First-principles data

Task: estimate the LDA result for La3RhO7 [Cmcm].
Answer: total magnetic moment per atom 0.18 μ_B/atom

Q: What does r²SCAN give for a (001) film of LiYbO2 (about 7 Å thick, with Fe for the outermost Yb) (remark: 4f levels left out)?
A: The E_vac − E_CBM is 4.47 eV.

Task: estimate the rMS-RPBEl result for a (101)-oriented surface of ZnPtTi4 [P4/mmm] (8.9 Å thick layer).
Answer: density of states within about 0.2 eV of the Fermi energy 0.940 states/eV per atom

Q: What does GGA-PBEsol give for a (110)-oriented surface of Al4NiPtRu2 [P4mm] (6.4 Å thick layer)?
A: The workfunction is 4.86 eV.

Q: What does r²SCAN give for a Nb_V center in Pt6VTa [P4/mmm] (1/4 substitution) (remark: doubtful)?
A: The density of states within about 0.4 eV of the Fermi energy is 0.597 states/eV per atom and the spin polarization near the Fermi level is 50.02 %.

Q: What does r2SCAN+rVV10 give for HfPd3Te7Se [P3m1]?
A: The lattice parameter along the a axis is 3.989 Å and the unit-cell edge length c is 22.47 Å.

Q: What does HSE12s give for Ga2ZnRuSc4 [R-3m]?
A: The density of states within about 0.4 eV of the Fermi energy is 0.365 states/eV per atom.

Task: estimate the MS2 result for D022 niobium trialuminide [I4/mmm].
Answer: density of states within about 0.4 eV of the Fermi energy 0.169 states/eV per atom

Task: estimate the r²SCAN result for the (100) surface of BaCoSi [P4/nmm] (7.8 Å film).
Answer: density of states within about 0.2 eV of the Fermi energy 0.625 states/eV per atom, spin polarization near the Fermi level 5.94 % and highest spin magnetic moment among all atomic sites 0.304 μB

Q: What does GGA-PBEsol give for CoMn2Sb [F-43m]?
A: The atomic volume is 12.8 Å3/atom.

Task: estimate the r2SCAN+D3(BJ) result for a Bi_V center (next to 6 Se) in V2Mo2S3Se5 [P3m1] (1/6 substitution).
Answer: lattice parameter along the a axis 3.312 Å, unit-cell edge length c 25.19 Å, average bond length at the dopant site (6 nearest neighbors) 2.803 Å and volume change per atom 3.266 %

Task: estimate the LDA result for a (010)-oriented surface of CsSnF3 (cesium trifluorostannate) [Pnma] (4.5 Å thick layer).
Answer: E_vac − E_CBM 1.45 eV

Q: What does PET-OMat-S (machine-learned potential) give for Re substituting for Zr in Zr3O [P6322] (1 in 18)?
A: The substitution energy is 2.41 eV.

Task: estimate the TM result for a thin (100)-oriented layer of AgBa2 (thickness ≈ 12 Å).
Answer: density of states within about 0.2 eV of the Fermi energy 1.002 states/eV per atom

Task: estimate the PET-OMAD-S (machine-learned potential) result for a Ga_Au center (site 1 of 4) in ZnAu9Mg2 [P4/mmm] (1/18 substitution).
Answer: substitution energy -0.02 eV

Task: estimate the HSE result for a neutral V_La center (next to 3 As, 3 Ge and 8 La) in La10Ge3As3 [P31m] (48-atom cell, μi = μi(pure element)) (remark: doubtful: it includes the strain energy of another functional's geometry).
Answer: formation enthalpy 1.38 eV